trigonal AlFe$_{8}$Nb$_{2}$Ta in P3m1 by r²SCAN -> magnetic moment per atom 1.33 Bohr magnetons per atom
rhombohedral Y$_{8}$Si$_{3}$PTe$_{3}$ in R$\bar{3}$m by r2SCAN+rVV10 -> colour parameter L* 65, CIELAB a* (+ red, − green) 9, CIELAB yellow-blue coordinate b* 0.00, colour coordinate C* (CIELAB) 9
monoclinic Pd$_{2}$Ca$_{3}$As$_{4}$ in C2/m by r²SCAN -> shortest Pd–As bond length 2.41 Å, shortest Ca–Pd bond length 3.09 Å, shortest Ca–As bond length 3.12 Å
monoclinic Hg$_{2}$RbF$_{8}$ in C2/m by r2SCAN+rVV10 -> D(E$_{F}$) 0.77 per eV per atom